Computed values

crystal; symmetry; case; method; remark; log10 permeability in atoms/(m·s) at 100 °C; log10 permeability in atoms/(m·s) at 400 °C; log10 permeability in atoms/(m·s) at 800 °C
Ni3Al; Pm-3m; F migration by the interstitial mechanism, under 1 bar each of HF and H2, as if the solution stayed dilute and no compound formed; r²SCAN + harmonic transition-state theory; "not checked against measurements; run without spin, though r2SCAN would give the crystal moments"; -36.4; -12.2; -1.0
OsAl intermetallic; Pm-3m, #221; diffusion of interstitial chlorine, exposed to HCl and H2 at 1 bar each, extrapolated from infinite dilution, ignoring compound formation; r²SCAN + harmonic transition-state theory; "not checked against measurements; the small cell strains the saddle, raising its energy; the barrier differs much at the rougher settings that chose the path"; -91.0; -42.8; -20.3